According to SevenNet-l3i5 (machine-learned potential), Cs2KZrOH5 [I4mm, no. 107] has a formation energy of -0.62 eV/atom.